Crystal; Case; Functional; Remark; Segregation energy from a substitutional site in bulk Ru (negative if bound) [eV]
Mn at the Σ13 (31-40)[0001] symmetric tilt grain boundary in hcp Ru; substituting on the most compressed Ru site, one solute atom per 0.83 nm²; r2SCAN; this method missed its lab check; -0.30